Simulation summary

crystal	symmetry	system	method	result
cadmium germanium phosphide chalcopyrite	-	mobile electrons	HSE06 + SOC	Seebeck coefficient at 600 K and a carrier concentration of 1e+18 cm⁻³ -349 μV K⁻¹; Seebeck coefficient at 600 K and a carrier concentration of 1e+19 cm⁻³ -197 μV K⁻¹; Seebeck coefficient at 600 K and a carrier concentration of 1e+20 cm⁻³ -169 μV K⁻¹; Seebeck coefficient at 600 K and a carrier concentration of 1e+21 cm⁻³ -93 μV K⁻¹
Hf1 N3 Y2	Immm, #71	-	PBEsol + SOC	rms Fermi velocity 0.89 ×10⁶ m/s; ω_log 34 meV; ħω̄_2 44 meV; λ⟨(ħω)²⟩ 710 meV²; median phonon energy weighted by α²F(ω)/ω 45 meV; ħω_max 71 meV